First-principles data

| Formula | System | Method | Remark | Si-29 contact hyperfine constant [MHz] | A_dip(²⁹Si) (A∥ = A_iso + 2A_dip) [MHz] |
|---|---|---|---|---|---|
| diamond cubic elemental silicon | Cu_Si defect, charge +1, spin 1, about C3v symmetry, nucleus: Si with 4 Si at 2.35 to 2.36 Å, 5.94 Å from the atom with the most spin, mean of 6 alike | PBEsol on HSE06 geometries | the ground state is unsure; the isotropic part lacks core polarization | -5.80 | -1.99 |